We ran rev-vdW-DF2 with HSE06 band edges on an aluminum-for-hafnium substitution in 1T-hafnium disulfide (Δμi = 0 for all elements, relative to the elemental phases) (remark: not checked against measurements) and found that its formation energy with Fermi level in mid gap is 2.54 eV and its most stable charge with Fermi level in mid gap is -1 e. We ran optB88-vdW//rev-vdW-DF2 on CH2NH2* → CHNH2* + H* on N/Ti-terminated TiN(100) (remark: not checked against measurements) and found that its reaction energy (each species adsorbed separately) is 1.24 eV.